In$_{2}$Na [F-43m, No. 216]; r2SCAN; average volume per atom: 28.6 Å³/atom
ZnNd$_{2}$BaS$_{5}$ [I4/mcm, No. 140]; r2SCANh (remark: 4f levels left out); theoretical E$_{g}$: 2.12 eV